Q: What does GGA-PBE give for a (001)-oriented surface of scheelite-type HfSiO<sub>4</sub> (I4<sub>1</sub>/a, no. 88) (7.9 Å thick layer)?
A: The ionization potential is 7.43 eV.

Task: estimate the PBE+D3 result for a (010)-oriented surface of SiO<sub>2</sub> (Pna2<sub>1</sub>, no. 33) (14.3 Å thick layer).
Answer: ionization potential 8.12 eV
Experiment gives SiO2 (amorphous) an ionisation energy of 9.4 eV.

Task: estimate the vdW-DF2 result for the point defect Mo<sub>Se</sub><sup>0</sup> in a sheet of MoSe<sub>2</sub> (-1% in-plane biaxial strain, 36-atom supercell) (remark: doubtful).
Answer: ionization potential 4.90 eV

Q: What does LDA give for a 2D form of CdI2-type HfSe<sub>2</sub> (1 layer thick)?
A: The ionization potential is 5.62 eV.

Task: estimate the HSE06 result for the (10-10) surface of Sn3SeTe2 (P-3m1) (7.6 Å film).
Answer: ionization potential 5.11 eV

Q: What does r²SCAN+D4 give for a (110) thin film of Na<sub>3</sub>Bi (thickness ≈ 13 Å)?
A: The ionization potential is 3.49 eV.

Task: estimate the LDA result for a (010)-oriented surface of Bi<sub>3</sub>SbS<sub>2</sub>Te<sub>4</sub> (Cm, no. 8) (8.4 Å thick layer).
Answer: ionization potential 4.83 eV

Q: What does GGA-PBE give for a (11-20)-oriented surface of CdSnSb<sub>2</sub> (R3m, no. 160) (4.7 Å thick layer)?
A: The ionization potential is 4.92 eV.

Task: estimate the PBEsol+D3 result for a (010)-oriented surface of In<sub>4</sub>GaAs<sub>2</sub>Sb<sub>3</sub> (Cm, no. 8) (6.7 Å thick layer).
Answer: ionization potential 4.68 eV

Task: estimate the PW91 result for a (11-20)-oriented surface of InGaNAs (R3m, no. 160) (7.4 Å thick layer).
Answer: ionization potential 5.05 eV

Q: What does HSE06 give for a (0001)-oriented surface of Y<sub>2</sub>O<sub>3</sub> (R-3c, no. 167) (5.1 Å thick layer)?
A: The ionization potential is 4.28 eV.

Q: What does GGA-PBEsol give for the (11-20) surface of InAlSb2 (P3m1) (6.7 Å film)?
A: The ionization potential is 4.98 eV.